Simulation summary

formula, case, method, "qB(reacting Cu, TS) from Bader charge analysis [e]", "qB(reacting N, TS) from Bader charge analysis [e]", "qB(reacting Hf, TS) from Bader charge analysis [e]", "qB(reacting Cl, TS) from Bader charge analysis [e]"
pristine Cu(110), "reaction [C6H6N]* + HfCl4 → Cl* + [C6H6N]HfCl3* at a full inhibitor layer of aniline (bound by aniline → C6H6N* + ½ H2; 3.7 per nm²), in-plane cell area 1.08 nm²", r2SCAN+rVV10, 0.21, -1.31, 2.40, -0.61